GGA-PBEsol run on Nb2PtAl3 [Cmmm] finished: D(E) averaged from about 0.2 eV below to about 0.2 eV above EF = 0.323 states/eV per atom